First-principles data

[r2SCAN] Hf4ZrCN4 (space group Imm2): C–neighbour distance averaged over the 6 closest atoms = 2.269 Å